Q: What does r2SCAN give for an In atom (bonded to 4 O; to 5 O without the defect; 2.42 Å from the defect) at an O vacancy (charge 0; the missing O was bonded to 1 In, 2 Ga and 1 Zn; nearest metals Ga at 1.7 Å, Zn at 1.8 Å, In at 2.4 Å, Ga at 2.5 Å and Ga at 3.4 Å) in amorphous InGaZnO4 of low density (5.53 g/cm³) (remark: such values missed their lab check, which had only other elements; a learned potential made the glass)?
A: The quadrupole coupling C_Q of ¹¹⁵In is -171 MHz and the field-gradient asymmetry η is 0.74.

Task: estimate the HSE06 on r2SCAN geometries result for an In atom (bonded to 5 O; 3.79 Å from the defect) at an O vacancy holding one H (charge +1; as H on metal; the missing O was bonded to 2 Ga and 1 Zn; nearest metals Ga at 1.8 Å, Zn at 1.9 Å, Ga at 2.6 Å, Ga at 2.7 Å and Ga at 3.7 Å) in amorphous In-Ga-Zn-O (In:Ga:Zn = 2:1:1) (remark: such values missed their lab check, which had only other elements; a learned potential made the glass).
Answer: quadrupole coupling C_Q of ¹¹⁵In -382 MHz